{"compound": "Zr2CoPt3Si4", "space_group": "P-4m2", "system": "neutral Zr vacancy, 40-atom cell", "method": "r2SCAN meta-GGA", "electronic DOS in a window of about ±0.4 eV centered on the Fermi energy [states/eV per atom]": 0.308, "maximum atom-resolved spin moment [μB]": 0.384}
{"compound": "RhCu₇", "space_group": "#225", "system": "neutral interstitial N atom, Rh-rich environment, 32 atoms per supercell", "method": "r2SCAN meta-GGA", "ΔEf [eV]": 1.55}